Simulation summary

With PBE0, we obtain for Ga_Zr–Ge_Zr in monoclinic ZrO₂ (remark: the host may rearrange around Ga_Zr–Ge_Zr(+2); the host may rearrange around Ga_Zr(+1)) a pairing energy (energy cost of separating the pair) for Ga_Zr⁺ + Ge_Zr⁺ ⇌ (Ga_Zr-Ge_Zr)²⁺ of 0.45 eV.

With hybrid DFT (HSE06), we obtain for the (102) surface of Cu2InAlS4 (I-4) (ending in S over Cu2InAlS3, from the bulk band edges) an electron affinity of 4.10 eV.

Calculations on As_B–C_As in cubic BAs with hybrid DFT (HSE06) (remark: As_B–C_As(+1) can rearrange into a lower defect; As_B–C_As can rearrange into a lower defect) yield a defect magnetic moment μ in the q = +1 state of 0 μB.

Calculations on the (20-1) surface of Li2CuO2 (C2/m) (ending in Li over O, from the bulk band edges) with hybrid DFT (HSE06) yield an IP of 4.20 eV.